First-principles data

We ran r²SCAN0 on a neutral cadmium-on-mercury antisite (next to 3 S and 1 Te) in CdHgSTe [R3m] (32-atom cell) and found that its computed max. energy gap near E<sub>F</sub> is 0.780 eV and its computed energy separation between the highest filled and lowest empty states is 0.780 eV.
We ran optB88-vdW on Hf<sub>2</sub>SnS<sub>2</sub>Se<sub>4</sub> [P3m1] and found that its computed max. energy gap near E<sub>F</sub> is 0.351 eV and its computed energy separation between the highest filled and lowest empty states is 0.351 eV.
We ran HSEsol on MgCrGaS4 [Imma] and found that its computed max. energy gap near E<sub>F</sub> is 1.818 eV, its computed energy separation between the highest filled and lowest empty states is 1.818 eV and its largest atomic spin magnetic moment is 2.938 Bohr magnetons.
We ran LDA on Ag substituting for Sr in SrWO4 [C2/c] (1 in 4) and found that its computed max. energy gap near E<sub>F</sub> is 3.429 eV and its computed energy separation between the highest filled and lowest empty states is 0.089 eV.
When Mg3VO4 [Cmmm] is calculated with RS-DDH, the computed max. energy gap near E<sub>F</sub> is 3.576 eV, the computed energy separation between the highest filled and lowest empty states is 3.576 eV and the largest atomic spin magnetic moment is 2.347 Bohr magnetons.
When copper substituting for manganese in MnSnF<sub>6</sub> [P-1] (1 in 4) is calculated with HSE06, the computed max. energy gap near E<sub>F</sub> is 2.946 eV, the computed energy separation between the highest filled and lowest empty states is 2.946 eV, the total spin moment per cell is 4 Bohr magnetons and the largest atomic spin magnetic moment is 4.472 Bohr magnetons.
We ran r²SCANh on a neutral sulfur monovacancy in LiAgAl<sub>2</sub>S<sub>4</sub> [I-42m] (40-atom cell) and found that its computed max. energy gap near E<sub>F</sub> is 2.738 eV and its computed energy separation between the highest filled and lowest empty states is 2.738 eV.
We ran mBEEF on a neutral lead monovacancy (next to 3 S, 2 Se and 1 Te) in Pb<sub>8</sub>S<sub>5</sub>SeTe<sub>2</sub> [P2/m] (32-atom cell) and found that its computed max. energy gap near E<sub>F</sub> is 1.013 eV and its computed energy separation between the highest filled and lowest empty states is 0.000 eV.
We ran HSE06+D3(BJ) on a neutral tin-on-hafnium antisite (next to 5 Se and 1 Te) in Hf<sub>2</sub>SnSe<sub>5</sub>Te [Cm] (27-atom cell) and found that its computed max. energy gap near E<sub>F</sub> is 0.297 eV and its computed energy separation between the highest filled and lowest empty states is 0.297 eV.
We ran HSE06 on bismuth substituting for selenium (site 7 of 7) in Mg<sub>3</sub>Zn<sub>4</sub>Se<sub>7</sub> [R3m] (1 in 21) and found that its computed max. energy gap near E<sub>F</sub> is 0.640 eV, its computed energy separation between the highest filled and lowest empty states is 0.640 eV, its total spin moment per cell is 1 Bohr magnetons and its largest atomic spin magnetic moment is 0.335 Bohr magnetons.
We ran HSE06 on NaAgN<sub>2</sub>O<sub>4</sub> [Fdd2] and found that its computed max. energy gap near E<sub>F</sub> is 3.667 eV and its computed energy separation between the highest filled and lowest empty states is 3.667 eV.
When neutral interstitial indium in ZnInGaSe<sub>3</sub>Te [P1] (35-atom cell) is calculated with r²SCAN+D4, the computed max. energy gap near E<sub>F</sub> is 0.857 eV and the computed energy separation between the highest filled and lowest empty states is 0.000 eV.
We ran PBEsol on Al<sub>2</sub>B<sub>4</sub>N<sub>5</sub>As [R3] and found that its computed max. energy gap near E<sub>F</sub> is 3.131 eV and its computed energy separation between the highest filled and lowest empty states is 3.131 eV.
We ran HSE12 on indium substituting for aluminum in YAlO<sub>3</sub> perovskite (12.5% In) and found that its computed max. energy gap near E<sub>F</sub> is 7.818 eV and its computed energy separation between the highest filled and lowest empty states is 7.818 eV.
We ran HSE06 on barium substituting for potassium (site 1 of 2) in K<sub>2</sub>ScTlI<sub>6</sub> [R3] (1 in 8) and found that its computed max. energy gap near E<sub>F</sub> is 2.990 eV, its total spin moment per cell is 1 Bohr magnetons and its largest atomic spin magnetic moment is 0.275 Bohr magnetons.
When Sc4HfTiO10 [Cm] is calculated with DD-RSH-CAM, the computed max. energy gap near E<sub>F</sub> is 6.766 eV and the computed energy separation between the highest filled and lowest empty states is 6.766 eV.